Simulation summary

Q: What does DFT (r2SCAN) give for RhIrO4 (Cmmm)?
A: The Rh 4d partial density of states at the Fermi level per eV per Rh atom is 0.50, the Ir 5d partial density of states at the Fermi level per eV per Ir atom is 0.76 and the O 2p partial density of states at the Fermi level per eV per O atom is 0.27.

Task: estimate the DFT (r2SCAN) result for CaCuSn2 (P21/m).
Answer: Ca 3d partial density of states at the Fermi level per eV per Ca atom 0.23, Cu 3d partial density of states at the Fermi level per eV per Cu atom 0.085, Sn 5s partial density of states at the Fermi level per eV per Sn atom 0.047 and Sn 5p partial density of states at the Fermi level per eV per Sn atom 0.28

Task: estimate the DFT (r2SCAN) result for Ca2PdAu (P2_1/m, #11).
Answer: Ca 3d partial density of states at the Fermi level per eV per Ca atom 0.26, Pd 4d partial density of states at the Fermi level per eV per Pd atom 0.078 and Au 5d partial density of states at the Fermi level per eV per Au atom 0.030

Q: What does DFT (r2SCAN) give for Ag4MnSe4 (I-42m, #121)?
A: The Ag 4d partial density of states at the Fermi level per eV per Ag atom is 0.076, the Mn 3d partial density of states at the Fermi level per eV per Mn atom is 0.22 and the Se 4p partial density of states at the Fermi level per eV per Se atom is 0.31.

Q: What does DFT (r2SCAN) give for CaPtIn5 (P4/mmm, #123)?
A: The Ca 3d partial density of states at the Fermi level per eV per Ca atom is 0.29, the Pt 5d partial density of states at the Fermi level per eV per Pt atom is 0.19, the In 5s partial density of states at the Fermi level per eV per In atom is 0.080 and the In 5p partial density of states at the Fermi level per eV per In atom is 0.27.

Q: What does DFT (r2SCAN) give for Mo2FePt (P4/mmm)?
A: The Mo 4d partial density of states at the Fermi level per eV per Mo atom is 0.68, the Fe 3d partial density of states at the Fermi level per eV per Fe atom is 0.79 and the Pt 5d partial density of states at the Fermi level per eV per Pt atom is 0.36.

Task: estimate the DFT (r2SCAN) result for CrFe14Ir (Cmmm, #65).
Answer: Cr 3d partial density of states at the Fermi level per eV per Cr atom 0.56, Fe 3d partial density of states at the Fermi level per eV per Fe atom 0.40 and Ir 5d partial density of states at the Fermi level per eV per Ir atom 0.28

Task: estimate the DFT (r2SCAN) result for RuZnSn (I4/mmm, #139).
Answer: Ru 4d partial density of states at the Fermi level per eV per Ru atom 1.21, Zn 3d partial density of states at the Fermi level per eV per Zn atom 0.012, Sn 5s partial density of states at the Fermi level per eV per Sn atom 0.055 and Sn 5p partial density of states at the Fermi level per eV per Sn atom 0.25

Task: estimate the DFT (r2SCAN) result for La4B4Cl5 (C2/m, #12).
Answer: La 5d partial density of states at the Fermi level per eV per La atom 0.11, La 4f partial density of states at the Fermi level per eV per La atom 0.031, B 2p partial density of states at the Fermi level per eV per B atom 0.063 and Cl 3p partial density of states at the Fermi level per eV per Cl atom 0.005

Q: What does r2SCAN+rVV10 give for BaAu2BiAs (P2_1/m, #11)?
A: The Ba 5d partial density of states at the Fermi level per eV per Ba atom is 0.17, the Au 5d partial density of states at the Fermi level per eV per Au atom is 0.090, the Bi 6s partial density of states at the Fermi level per eV per Bi atom is 0.039, the Bi 6p partial density of states at the Fermi level per eV per Bi atom is 0.47, the As 4s partial density of states at the Fermi level per eV per As atom is 0.020 and the As 4p partial density of states at the Fermi level per eV per As atom is 0.27.

Task: estimate the DFT (r2SCAN) result for Y6P5 (C2/m).
Answer: Y 4d partial density of states at the Fermi level per eV per Y atom 0.37 and P 3p partial density of states at the Fermi level per eV per P atom 0.042

Task: estimate the DFT (r2SCAN) result for Zr2Co (I4/mcm, #140).
Answer: Zr 4d partial density of states at the Fermi level per eV per Zr atom 0.80 and Co 3d partial density of states at the Fermi level per eV per Co atom 0.54